Simulation summary

When Al4La (I4/mmm) is calculated with MS1, the theoretical band gap is 0.00 eV.
When RuAl₂ (Fddd, orthorhombic) (under uniaxial strain of +1.5% in the [010] direction, other dimensions fixed) is calculated with PBEsol (remark: without LO-TO splitting), the top optical phonon is 467 cm⁻¹.